NdMg2Cd (Fm-3m); r2SCAN; bulk modulus B: 46 GPa